| crystal | symmetry | system | method | result | expt. |
|---|---|---|---|---|---|
| Rb4RaAs2 | I212121 | - | r2SCAN+rVV10 | density ρ 4.26 g cm⁻³; formation energy with respect to competing phases 42 meV per atom; cohesion energy 2.18 eV atom⁻¹ | - |
| WOCl2 | C2/m | - | r2SCAN+rVV10 | magnetic moment 0.00 μB per atom | - |
| CsKZrF6 | P3m1 | - | r2SCAN | ΔHf -3.66 eV atom⁻¹ | - |
| La2CoGe3 | P6/mmm | - | PBE | magnetic moment 0.00 μB per atom | - |
| Ba3Er4O9 | R32 | - | PET-OMat corrected by r2SCAN, by heating in classical dynamics | temperature of the first symmetry change of the time-averaged structure in molecular dynamics with a DFT-corrected potential 112 K | - |
| Rb2Zn3S4 | Ibam | - | r2SCAN+rVV10 | bulk modulus B 36 GPa | - |
| Mn2PtO6 | P42/mnm | - | r2SCAN+U | magnetic moment 0.00 μB per atom | - |
| high-temperature tetragonal La2NiO4 | - | kelvin: 600 | PBEsol+DMFT on the frontier bands at 600 K, paramagnetic | Eg from paramagnetic frontier-band DMFT 2.1 eV; paramagnetic-state persistent on-site moment (one Cartesian component) from dynamical mean-field theory on the frontier bands 2 Bohr magnetons; z component of the instantaneous local moment in frontier-band DMFT 1.96 Bohr magnetons | La2NiO4 (K2NiF4 type, I4/mmm): band gap 4.0 eV |
| LiAsF6 | R-3 | - | r2SCAN+U | V/N 11.5 Å³/atom | - |
| K2(N3)Br | P4/mbm | - | r2SCAN | magnetic moment 0.00 μB per atom | - |
| KRh2As2 | I4/mmm | - | r2SCAN | shear modulus 32 GPa; Young's modulus 80 GPa | - |
| Cs2PtO2 | I4/mmm | - | r2SCAN+rVV10 | magnetic moment 0.00 μB per atom | - |
| cubic K2SnBr6 | Fm-3m | - | vdW-DF3-opt2 | V/N 32.0 Å³/atom | - |
| HoHO | F-43m | - | r2SCAN | V/N 11.9 Å³/atom | - |
| Ti2TcO6 | P42/mnm | - | r2SCAN+U | calculated energy gap 1.39 eV | - |
| RbMnCrS2 | I-4m2 | - | r2SCAN | maximum local magnetic moment 4.40 Bohr magnetons; magnetization 0.95 T | - |
| MnTcF6 | P42nm | - | r2SCAN | energy change from FM to the most stable non-FM ordering -30 meV per magnetic atom | - |
| La2MgGe2 | P4/mbm | - | r2SCAN | magnetic moment 0.00 μB per atom | - |
| LiSn2P2 | R-3m | - | r2SCAN | calculated energy gap 0.00 eV | - |
| VO2(B) | C2/m | - | r2SCAN+U | density ρ 4.04 g cm⁻³; formation energy with respect to competing phases 8 meV per atom; density of states at the Fermi energy 0.25 per eV per atom | density 4.05 g/cm³ (VO2(B)) |
| filled skutterudite GdFe4P12 | - | - | r2SCAN | maximum local magnetic moment 7.01 Bohr magnetons; magnetization 0.31 T; spin polarization ratio at the Fermi energy (absolute value) 72 %; energy change from FM to the most stable non-FM ordering 16 meV per magnetic atom | - |
| Zr5GaGe3 | P63/mcm | - | r2SCAN | V/N 19.0 Å³/atom | - |
| Li2SrCl4 | I-42m | - | r2SCAN+rVV10 | magnetic moment 0.00 μB per atom | - |
| YAlC | P4/nmm | - | r2SCAN | shear modulus 77 GPa; Young's modulus 187 GPa | - |